| Formula | System | Theory | Remark | Distortion energy of the surface on adsorption [eV] | ΔE_def of the adsorbate [eV] | Interaction energy of the deformed adsorbate and surface [eV] | non-local dispersion part of the adsorption energy [eV] |
|---|---|---|---|---|---|---|---|
| acetylacetone (enol) adsorbed on amorphous HfO2 with 6.7 F per nm² | coverage 0.84 per nm², intact | r2SCAN+rVV10 | one small patch, and a learned potential made the glass; the surface is metastable, as it has a lower form | 0.26 | 0.12 | -2.09 | -0.53 |